Computed values

Formula & Method & ρ_mass [g/cm³] & Number density [atoms/nm³] & Mean coordination number (MCN) \\
\hline
melt-quenched amorphous germanium-arsenic-selenium (9 at.% Ge, 48 at.% As and 43 at.% Se) & a learned potential & 4.278 & 33.694 & 2.675 \\